1. (11-20) Si3C surface [P3m1, no. 156], t_film = 5.1 Å: GGA-PBEsol density of states within about 0.2 eV of the Fermi level 0.473 states/eV per atom
2. tetragonal ZrO2, Nb-for-Zr substitution, substituted fraction x = 1/8: GGA-PBE net spin moment of the cell 1 μB, largest spin moment on one atom 0.726 μB
3. Ca2PbO4 [Pbam, no. 55], neutral vacant Pb site, calculated in a cell of 28 atoms: r²SCAN mean outward shift of the defect site's first shell of neighbours 0.262 Å, largest shift of a host atom 0.333 Å
4. θ-Al2O3 [C2/m]: GGA-PBEsol calculated widest gap near the Fermi level 4.537 eV, calculated gap between filled and empty levels 4.537 eV [expt.: band gap 7.4 eV (θ)]
5. PdZnAl6 [Pmmm, no. 47], Au-for-Pd substitution, doped with 25% gold: WC density of states within about 0.4 eV of the Fermi level 0.338 states/eV per atom
6. (0 1 0) anti-PbCl2-type Rb2S surface, t_film = 7.6 Å: GGA-PBEsol surface energy 0.27 J/m2
7. Fe2Pt3Ni [P2/m], (001) surface, 6.6 Å film: RPBE work function 4.94 eV
8. (1 0 0) GeSiN2O surface [P21, no. 4], t_film = 9.6 Å: PBE0@PBE calculated band gap 5.06 eV
9. (0 0 1) IrPt4 surface [I4/m, no. 87], t_film = 3.9 Å: SevenNet-0 (machine-learned potential) surface energy 1.89 J/m2
10. Ge4SSe3, neutral vacant Ge site (next to 2 S and 3 Se) in a sheet, calculated in a cell of 32 atoms: GGA-PBEsol calculated widest gap near the Fermi level 0.958 eV, calculated gap between filled and empty levels 0.000 eV
11. HfSnGe2O8 [Cmm2, no. 35], neutral Hf-on-Ge antisite (site 2 of 2), calculated in a cell of 24 atoms: LDA calculated widest gap near the Fermi level 2.279 eV, calculated gap between filled and empty levels 2.279 eV
12. CuPt-ordered InGaP2: GGA-PBEsol formation energy -0.27 eV/atom
13. Ru3Pt [Pm-3m]: GGA-PBE density of states within about 0.4 eV of the Fermi level 1.025 states/eV per atom
14. LaYAl2O6 [Imm2, no. 44], Hg-for-Al substitution, substituted fraction x = 1/8: GGA-PBE calculated widest gap near the Fermi level 3.484 eV, calculated gap between filled and empty levels 0.134 eV
15. Mo2Se3Te [P3m1, no. 156], Bi-for-Mo substitution (next to 6 Se), substituted fraction x = 1/8: PBE+D3(BJ) (remark: doubtful: the moment doesn't fit the electron count, so bands are partly filled on this k-mesh) net spin moment of the cell 0.629 μB, largest spin moment on one atom 0.158 μB
16. BiSbSe3, sheet: HSE (remark: doubtful) electron affinity 5.02 eV
17. Mg2Sn2SiGeO10 [Cm, no. 8]: r²SCAN mean distance from Ge to its 6 nearest neighbours 1.941 Å, mean distance from Si to its 6 nearest neighbours 1.852 Å
18. Ga2PSb [R3m, no. 160]: GGA-PBE lattice constant a 4.146 Å, lattice constant c 20.39 Å, density 4.795 g/cm³, mean distance to the nearest neighbour 2.465 Å, shortest distance between two atoms 2.381 Å
19. InGaSSe [P3m1], sheet, 4 layers: HSE06@PBE calculated band gap 1.45 eV
20. ZrSi2 [Cmcm]: r²SCAN formation energy -0.66 eV/atom [expt.: formation enthalpy -159 kJ/mol (C49, 298 K)]
21. ScGaN2 [P4/mmm, no. 123]: GGA-PBEsol volume 10.4 Å³/atom
22. InAl3AsPSb2 [Pmm2, no. 25], Te-for-As substitution, substituted fraction x = 1/4: r²SCAN lattice constant a 4.303 Å, lattice constant b 8.459 Å, lattice constant c 5.982 Å, mean distance from the doped site to its 4 nearest neighbours 2.787 Å, change in volume per atom 2.115 %
23. (0 1 0) ZrTiSi2 surface [Pmc21, no. 26], t_film = 5.2 Å: PET-OMat-S (machine-learned potential) surface energy 2.13 J/m2
24. PbCaH4 [Pmn21, no. 31]: PET-OMAD-S (machine-learned potential) volume 12.4 Å³/atom